First-principles data

When the hydrogen-yttrium pair (Hᵢ–Y_Zr) in monoclinic zirconia (space group No. 14) (charge +1, spin 1/2, about C1 symmetry, nucleus: Zr with 7 O at 2.06 to 2.31 Å, 2.13 Å from the atom with the most spin) is calculated with PBEsol on HSE06 geometries (remark: a lower, rearranged state exists; the sign means little, as η is near 1), the quadrupole coupling eQVzz/h of ⁹¹Zr is -24.6 MHz.